First-principles data

[RPBE] Au at the Σ13 symmetric tilt grain boundary of fcc Cu with boundary plane (320) and tilt axis [001], area per solute atom of 0.69 nm² (remark: the same calculation in r2SCAN missed its lab check): segregation energy at the preferred site with respect to the substitutional position in bulk Cu (negative = exothermic) = -0.50 eV